At the r2SCAN+rVV10 level, the cross-layer V_Se–Te_Se complex in freestanding single-layer 2H-WSe2 (remark: a lower bound, as the guest's own compounds aren't counted; not checked against measurements) shows an E^f[D^0] at the W-rich limit, with solid Te as the Te reservoir of 2.23 eV and an E^f[D^0] at the Se-rich limit, with solid Te as the Te reservoir of 3.86 eV.